DFT results

GGA-PBEsol gives the open step along [11-2] on the (111) surface of cobalt disilicide (CoSi₂) (fluorite structure, unreconstructed, terrace ending in a whole Si-Co-Si layer, one layer high, from the vicinal (132) surface with terraces 7.5 Å wide, second lowest-energy edge termination in PBEsol at midway chemical potentials, whose least coordinated atom is Si with 5 neighbours, stoichiometric, for the Si atom with 5 neighbours within 2.76 Å) an outward relaxation perpendicular to the vicinal surface relative to the bulk-terminated position of -0.08 Å and an average bond length change relative to bulk of -2.1 %.
r²SCAN gives the (111) surface of NiAl in Pm-3m (16.5 Å slab, relaxed in the 1×1 cell, cut between atomic planes 0.83 Å apart, with Ni outermost on one side and Al on the other, on the side cut with Ni outermost, for the Ni atom 1.32 Å below the outermost atom) an outward displacement from the ideal bulk position of 0.07 Å, a lateral atomic relaxation from the bulk-truncated position of 0.00 Å, a net Bader charge of -1.25 e and a minimum Ni-Al distance of 2.475 Å.